[r2SCAN+rVV10] amorphous Zn53Ga35Hf12 oxide (remark: a learned potential made the glass): mass per unit volume = 6.074 g/cc, Young's modulus E = 106.627 GPa, mean cation coordination number = 4.583, mean bond distance = 1.972 Å, energy of formation = -2.062 eV/atom